Simulation summary

MoO2Br2 adsorbed on Si-terminated Mo5Si3(110)
functional: detailed balance with unit sticking on rev-vdW-DF2
remark: this method missed its lab check on binding energies
lg(k_des/s⁻¹) at T = 200 °C: -11.6
lg(k_des/s⁻¹) at T = 300 °C: -6.2
lg(k_des/s⁻¹) at T = 400 °C: -2.5

Al(CH3)Cl2 on Rh(100)
functional: detailed balance with unit sticking on rev-vdW-DF2
remark: this method missed its lab check on binding energies; some starts fell apart, so it may be short-lived
lg(k_des/s⁻¹) at T = 200 °C: -7.0
lg(k_des/s⁻¹) at T = 300 °C: -2.8
lg(k_des/s⁻¹) at T = 400 °C: 0.0

Al(CH3CH(CH2)CH3)2(hfac) adsorbed on Al/Cu-terminated η2-CuAl(001) (axes b < c < a), hfac: hexafluoroacetylacetonate
functional: detailed balance with unit sticking on r2SCAN+rVV10//rev-vdW-DF2
remark: the same calculation in rev-vdW-DF2 missed its lab check on binding energies
lg(k_des/s⁻¹) at T = 200 °C: -14.2
lg(k_des/s⁻¹) at T = 300 °C: -8.2
lg(k_des/s⁻¹) at T = 400 °C: -4.0

CH3I on the Al-terminated (110) surface of D0₂₃ ZrAl3
functional: detailed balance with unit sticking on rev-vdW-DF2
remark: this method missed its lab check on binding energies
lg(k_des/s⁻¹) at T = 200 °C: 10.0
lg(k_des/s⁻¹) at T = 300 °C: 10.8
lg(k_des/s⁻¹) at T = 400 °C: 11.3

cyclo[CH2CH2CH2CHCH]/Ni2Al3(10-11) adsorption system (Al-terminated surface)
functional: detailed balance with unit sticking on rev-vdW-DF2
remark: this method missed its lab check on binding energies
lg(k_des/s⁻¹) at T = 200 °C: 0.6
lg(k_des/s⁻¹) at T = 300 °C: 3.6
lg(k_des/s⁻¹) at T = 400 °C: 5.6

atomic F adsorbed on Al-terminated NiAl(100)
functional: detailed balance with unit sticking on r2SCAN+rVV10//rev-vdW-DF2
remark: the same calculation in rev-vdW-DF2 missed its lab check on binding energies
lg(k_des/s⁻¹) at T = 200 °C: -48.8
lg(k_des/s⁻¹) at T = 300 °C: -37.8
lg(k_des/s⁻¹) at T = 400 °C: -30.1

Al(N(CH3)2)Cl2 adsorbed on Al/Cu-terminated θ-CuAl2(101)
functional: detailed balance with unit sticking on rev-vdW-DF2
remark: this method missed its lab check on binding energies
lg(k_des/s⁻¹) at T = 200 °C: -4.0
lg(k_des/s⁻¹) at T = 300 °C: -0.3
lg(k_des/s⁻¹) at T = 400 °C: 2.3

NH3 on (010)-oriented ScSi with a mixed Sc/Si terminating layer (crystal axes chosen so that c < a < b)
functional: detailed balance with unit sticking on RPBE//rev-vdW-DF2
remark: the same calculation in rev-vdW-DF2 missed its lab check on binding energies
lg(k_des/s⁻¹) at T = 200 °C: 8.6
lg(k_des/s⁻¹) at T = 300 °C: 9.6
lg(k_des/s⁻¹) at T = 400 °C: 10.3

H2 on Al/Ru-terminated RuAl(110)
functional: detailed balance with unit sticking on rev-vdW-DF2
remark: this method missed its lab check on binding energies
lg(k_des/s⁻¹) at T = 200 °C: 6.4
lg(k_des/s⁻¹) at T = 300 °C: 7.8
lg(k_des/s⁻¹) at T = 400 °C: 8.7